Calculated properties

1. amorphous Al2O3 with 7.2 F per nm², reaction F* + SiMe3(NMe2) → NMe2* + SiMe3F (SiMe3(NMe2) = (dimethylamino)trimethylsilane), 1.11 nm² cell, gas at 10 Pa: transition-state theory on HSE06-D3(BJ)//r2SCAN+rVV10 (remark: r2SCAN+rVV10 missed its lab check on sticking probabilities; one patch of a glass that a learned potential made; other bonds change too; the slab has a lower form) activation energy of the reaction from the adsorbed state, from the local Arrhenius slope at 250 °C 1.86 eV, log10 of the first-order rate constant for reaction of the adsorbed species, in s⁻¹, at 250 °C -4.6, log10(k_rev/s⁻¹) at 250 °C 6.9, log10 of the probability of reaction per gas-surface collision at 250 °C -7.5
2. a-Si3N4 with 4.3 NH2/nm² and 4.3 NH/nm², reaction Ru(tmm)(CO)3 → Ru(tmm)(CO)2* + CO (Ru(tmm)(CO)3 = tricarbonyl(trimethylenemethane)ruthenium) at a full inhibitor layer of butylamine (bound by BuNH2 → C4H11N*; 1.7 per nm²), less one molecule per cell,, 1.16 nm² cell, gas at 10 Pa: transition-state theory on rev-vdW-DF2//r2SCAN+rVV10 (remark: not checked against measurements; a lower path may exist; an unconfirmed saddle; its edge-sharing tetrahedra may be unusually reactive; one patch of a glass that a learned potential made; other bonds change too; the slab has a lower form; the top may be a constrained point on the way into the layer; with estimated vibrations) activation energy of the reaction from the adsorbed state, from the local Arrhenius slope at 250 °C 1.56 eV, log10 of the first-order rate constant for reaction of the adsorbed species, in s⁻¹, at 250 °C -1.7, log10(k_rev/s⁻¹) at 250 °C 5.6, log10 of the probability of reaction per gas-surface collision at 250 °C -14.3